We ran r²SCAN+rVV10 on a loss peak (mostly the O-H stretch of hydrogen-bonded OH bonded to Mo) in the infrared difference spectrum (after less before, reacting groups only, field normal to the surface, 20 cm-1 line width) of the step O-MoCl3(OH)* + H2O → O-MoCl2(OH)2* + HCl (earlier: MoCl5 binds at O-H and loses Cl as HCl, then H2O replaces the grafted group's Cl with OH, releasing HCl) on low-cristobalite SiO₂(101) (single-silanol coverage: 4.9 nm⁻²) (cell covering 1.6 square nanometres) (remark: such values missed their lab check in r2SCAN+rVV10; the product may have lower forms) and found that its harm. freq. is 3057 1/cm.